Formula; Space group; Method; Result
monoclinic intermetallic FrCu7; C2/m, no. 12; r2SCAN+rVV10; net moment 0.00 μB per atom
hexagonal Sc3B4Cl; P-6m2, no. 187; r2SCAN; bulk modulus 139 GPa